Simulation summary

α-cristobalite SiO2(101) with 4.9 single silanols per nm², etch step (*O)3SiH + H2O(g) → (*O)2SiH(OH) + *OH (H2O breaking the Si-O back bond), 1.63 nm² cell / HSE06-D3(BJ)//r2SCAN+rVV10 (remark: r2SCAN+rVV10 missed its lab check on barriers) / activation barrier (from the adsorbed state) 1.89 eV / transition-state energy (relative to the separated reactants) 1.24 eV / reverse barrier 0.79 eV